The (100) surface of tetragonal NbPd8 [I4/mmm] (16.5 Å film) was studied in r²SCAN, where its average nearest-neighbor distance ⟨dNN⟩ equals 2.708 Å, its slab thickness d between the centres of the outermost atoms equals 15.11 Å and its shortest interatomic distance equals 2.680 Å. Within PBEsol, cubic HfIrSn [F-43m] is found to have a formation energy of -0.69 eV/atom. Within PBEsol, the (010) surface of orthorhombic Te (tellurium) [P2_12_12_1] (12.7 Å film) is found to have an electron affinity (EA) of 4.30 eV. Experiment gives Te (P3121) an electron affinity of 4.6 eV. Substitutional Ge on the Sb site (6-fold site) in orthorhombic CaV3Sb4 [Fmmm] (1 in 16) was studied in LDA, where its DOS within ~0.4 eV of EF equals 0.752 states/eV per atom. Within TM, a neutral Ga-on-As antisite (next to 3 Ga and 1 In) in In2Ga2P3As [Pm] (32-atom cell, from the pure elements) (remark: doubtful: it includes the strain energy of another functional's geometry) is found to have a formation energy E_f of 1.94 eV. Na substituting for Al (site 2 of 2) in D022 NbAl3 [I4/mmm] (3.7% Na) was studied in r2SCAN+SOC, where its DOS within ~0.4 eV of EF equals 0.272 states/eV per atom. Mo substituting for W (site 1 of 3) in VW3N4 [Pmm2] (1 in 12) was studied in r2SCAN+SOC (remark: doubtful: it includes the strain energy of another functional's geometry), where its substitutional energy equals -0.59 eV. orthorhombic MnGaB [Cmmm] was studied in optB88-vdW (remark: doubtful: it includes the strain energy of another functional's geometry), where its formation energy equals -0.26 eV/atom. Within TM, the (111) surface of cubic YbPb3 [Pm-3m] (8.3 Å film) is found to have a workfunction of 3.65 eV. Within r²SCAN, the (110) surface of cubic LaYAgZn [F-43m] (10.3 Å film) is found to have a workfunction of 3.15 eV. Within HSE06, the (100) surface of orthorhombic ordered CdSe0.4Te0.6 [Imm2] (4.5 Å film) is found to have an average nearest-neighbor distance ⟨dNN⟩ of 2.641 Å, a slab thickness d between the centres of the outermost atoms of 3.321 Å and a shortest interatomic distance of 2.578 Å. Within PBEsol, orthorhombic Sr3PbCu2O4F4 [Amm2] is found to have a formation energy of -2.38 eV/atom. Within AM05, substitutional Mo on the vanadium site (site 3 of 3) in trigonal HfV3Al2C2 [P3m1] (1 in 12) is found to have a DOS within ~0.4 eV of EF of 0.517 states/eV per atom. BaMgAu2 [R-3m] was studied in MACE-MPA-0 (machine-learned potential), where its compression modulus equals 38 GPa. The (100) surface of monoclinic Au2Ag12In5 [C2/m] (13.1 Å film) was studied in HSE06, where its workfunction equals 4.17 eV. Within LDA, tetragonal ordered VNi5As0.5P0.5 [I4/mmm] is found to have a formation energy of -0.28 eV/atom. Neutral Se on the Sn site (site 1 of 3) in monoclinic ordered Sn0.375Ge0.625Se0.25Te0.75 [Cm] (48-atom cell, from the pure elements) was studied in N12 (remark: doubtful: it includes the strain energy of another functional's geometry), where its formation energy E_f equals 1.34 eV. Substitutional Zr on the Nb site (8-fold site) in tetragonal Nb5W4 [I4/mmm] (1 in 15) was studied in r²SCAN, where its substitutional energy equals 0.58 eV. The (11-20) surface of rhombohedral ordered Cd0.25Hg0.75Se0.5Te0.5 [R3m] (8.9 Å film) was studied in BEEF-vdW, where its electron affinity (EA) equals 4.62 eV. Within PBEsol, a neutral Zr-on-In antisite in Zr2PdCu3In2 [P-4m2] (32-atom cell, from the pure elements) is found to have a formation energy E_f of 1.19 eV. The (001) surface of tetragonal Ir2NiO6 [P4_2/mnm] (18.5 Å film) was studied in HSE06 (remark: doubtful), where its workfunction equals 5.39 eV. Within HISS, trigonal Co7Pd4Ni3 [P3m1] (remark: doubtful: the cell isn't fully relaxed) is found to have a DOS within ~0.4 eV of EF of 0.319 states/eV per atom, a degree of spin polarisation around EF of -31.56 % and a largest on-site spin moment of 2.396 Bohr magnetons. Within MS1, a neutral missing O atom (site 1 of 5) in monoclinic ErAgW2O8 [C2/m] (24-atom cell) is found to have a cell spin magnetic moment of 6 Bohr magnetons and a largest on-site spin moment of 2.893 Bohr magnetons. Within rVV10, a 2D sheet of monoclinic ordered Zr0.5Ti0.5I2 [Cm] (1 layer) is found to have a formation energy of -1.03 eV/atom. Within r²SCAN, a neutral missing Ga atom in cubic Ti6Ga2O [Fm-3m] (36-atom cell) is found to have an avg. 1NN radial relaxation around the defect (+ outward, − inward) of 0.043 Å and a maximum displacement of a host atom from its unrelaxed position of 0.056 Å. orthorhombic ordered CdPtSi0.5Ge0.5 [Pmc2_1] was studied in r²SCAN, where its DOS within ~0.4 eV of EF equals 0.305 states/eV per atom and its mixing energy relative to CdPtSi and CdPtGe in the Pnma structure equals -0.814 meV atom⁻¹. The (110) surface of orthorhombic Au8Ag3Ga2 [Cmmm] (13.9 Å film) was studied in PBEsol, where its DOS within ~0.2 eV of EF equals 0.262 states/eV per atom. orthorhombic ordered YSe0.25S0.75 [Cmmm] was studied in BEEF-vdW, where its DOS within ~0.4 eV of EF equals 0.429 states/eV per atom. Mg5Se2S2Te [Cm] was studied in HSE06, where its density equals 3.847 g/cm³, its average nearest-neighbor distance ⟨dNN⟩ equals 2.601 Å, its a equals 12.16 Å, its lattice parameter b equals 5.483 Å, its unit-cell parameter c equals 8.610 Å and its conventional unit cell angle β equals 134.9 degrees. Within MACE-MPA-0 (machine-learned potential), tetragonal Ni2AgCuIn8 [P422] is found to have a softest optical mode frequency at q = 0 (negative if unstable) of 48.66 1/cm. Within PBEsol, a neutral Pt vacancy (next to 3 Ge and 10 Pt) in Pt5Ge [C2/m] (36-atom cell) is found to have a DOS within ~0.4 eV of EF of 0.786 states/eV per atom. The (110) surface of orthorhombic TaVWSi6 [Fmm2] (7.9 Å film) was studied in rMS-RPBEl (remark: doubtful: it includes the strain energy of another functional's geometry), where its surface energy γ equals 2.46 J/m2.